Simulation summary

| crystal | method | remark | result |
|---|---|---|---|
| a-B–C–N (26 at.% B, 65 at.% C and 9 at.% N, mass density 2.944 g cm⁻³) | r²SCAN+rVV10 | a learned potential made the glass | Young's modulus 527 GPa; mean coordination number 3.69; average distance between bonded atoms 1.546 Å; formation energy 0.327 eV atom⁻¹; pressure (−Tr(σ)/3) 12 GPa |
| amorphous Sb40Ag10Se50 | r²SCAN+rVV10 | a learned potential made the glass | density (d) 5.675 g/cc; Young's modulus 24.6 GPa; mean coordination number 3.13; average distance between bonded atoms 2.702 Å; formation energy -0.130 eV atom⁻¹ |
| a-Hf-La-Lu-O-N (cation ratio Hf:La:Lu = 78:12:10, N/(N+O) = 0.5) | r²SCAN+rVV10 | a learned potential made the glass | density (d) 9.417 g/cc; Young's modulus 142 GPa; average cation coordination number 5.85; average distance between bonded atoms 2.200 Å; formation energy -2.69 eV atom⁻¹ |
| a-Si-Al-O-N (cation ratio Si:Al = 66:34, N/(N+O) = 0.43) | r²SCAN+rVV10 | a learned potential made the glass | density (d) 2.835 g/cc; Young's modulus 149 GPa; average cation coordination number 4.08; average distance between bonded atoms 1.738 Å; formation energy -2.13 eV atom⁻¹ |
| amorphous P15Sb5Te45S35 | r²SCAN with HSE06's shift | a learned potential made the glass | real part of the refractive index at 1550 nm 3.883 |
| Co–Fe–P metallic glass (78 at.% Co, 6 at.% Fe and 16 at.% P) | r²SCAN | a learned potential made the glass | density (d) 8.191 g/cc; mean coordination number 12.2; average distance between bonded atoms 2.489 Å; formation energy -0.0654 eV atom⁻¹ |
| a-Hf-Y-Si-O-N (cation ratio Hf:Y:Si = 60:34:6, N/(N+O) = 0.5) | r²SCAN with HSE06's shift | a learned potential made the glass | calculated Tauc band gap 3.52 eV; real part of the refractive index at 633 nm 2.371 |
| a-B–C (28 at.% B and 72 at.% C, mass density 2.901 g cm⁻³) | r²SCAN with HSE06's shift | a learned potential made the glass; this method failed a lab check: refractive index | real part of the refractive index at 633 nm 2.989 |
| amorphous Ti62Bi17Te21 oxide | r²SCAN+rVV10 | a learned potential made the glass | density (d) 5.212 g/cc; Young's modulus 73.0 GPa; average cation coordination number 5.27; average distance between bonded atoms 2.011 Å; formation energy -2.54 eV atom⁻¹ |
| Co–Fe–B metallic glass (60 at.% Co, 26 at.% Fe and 14 at.% B) | r²SCAN | a learned potential made the glass | density (d) 8.181 g/cc; mean coordination number 12.3; average distance between bonded atoms 2.461 Å; formation energy 0.0409 eV atom⁻¹ |
| a-Ge–Sb–Se (42 at.% Ge, 26 at.% Sb and 32 at.% Se) | r²SCAN with HSE06's shift | a learned potential made the glass | real part of the refractive index at 1550 nm 4.589 |
| a-Si-B-O-N (cation ratio Si:B = 78:22, N/(N+O) = 0.16) | r²SCAN | a learned potential made the glass | static dielectric constant ε_0 4.39 |
| amorphous Hf75Ta25 oxide | r²SCAN | a learned potential made the glass | static dielectric constant ε_0 19.4 |
| a-TiNbBiOx (Ti:Nb:Bi = 60:23:17) | r²SCAN with HSE06's shift | a learned potential made the glass | calculated Tauc band gap 3.79 eV; real part of the refractive index at 633 nm 2.428 |
| amorphous C47B36N17 at 2.711 g/cm³ | r²SCAN+rVV10 | a learned potential made the glass | Young's modulus 391 GPa; mean coordination number 3.55; average distance between bonded atoms 1.536 Å; formation energy 0.0343 eV atom⁻¹; pressure (−Tr(σ)/3) 7.6 GPa |
| a-BN (atomic ratio B:N = 60:40, mass density 2.853 g cm⁻³) | r²SCAN+rVV10 | a learned potential made the glass | Young's modulus 434 GPa; mean coordination number 3.93; average distance between bonded atoms 1.596 Å; formation energy -0.621 eV atom⁻¹; pressure (−Tr(σ)/3) 3.1 GPa |
| Zr–Cu–Hf–Si metallic glass (34 at.% Zr, 22 at.% Cu, 19 at.% Hf and 25 at.% Si) | r²SCAN | a learned potential made the glass | density (d) 7.927 g/cc; mean coordination number 11.8; average distance between bonded atoms 2.930 Å; formation energy -0.405 eV atom⁻¹ |
| a-As–Te–S (5 at.% As, 45 at.% Te and 50 at.% S) | r²SCAN | a learned potential made the glass | static dielectric constant ε_0 22.1 |
| amorphous Ge19As13Se47.6S20.4 | a learned potential | - | mass per unit volume 3.594 g/cc; number density 31.99 atoms/nm³; mean coordination number 2.515 |
| amorphous Si72Al20Y8 oxynitride with 20% N | r²SCAN | a learned potential made the glass | formation energy -2.578 eV atom⁻¹ |
| amorphous carbon (mass density 3.534 g cm⁻³) | r²SCAN+rVV10 | a learned potential made the glass | Young's modulus 1070 GPa; mean coordination number 3.97; average distance between bonded atoms 1.522 Å; formation energy 0.562 eV atom⁻¹; pressure (−Tr(σ)/3) 24 GPa |
| a-Ge–Te–S (18 at.% Ge, 50 at.% Te and 32 at.% S) | r²SCAN | a learned potential made the glass | static dielectric constant ε_0 15.4 |
| a-Ge–Te–Se (16 at.% Ge, 60 at.% Te and 24 at.% Se) | r²SCAN with HSE06's shift | a learned potential made the glass; this method failed a lab check: Tauc gap, between like materials | calculated Tauc band gap 0.874 eV |
| amorphous Si50Y38Al12 oxide | r²SCAN | a learned potential made the glass | static dielectric constant ε_0 9.22 |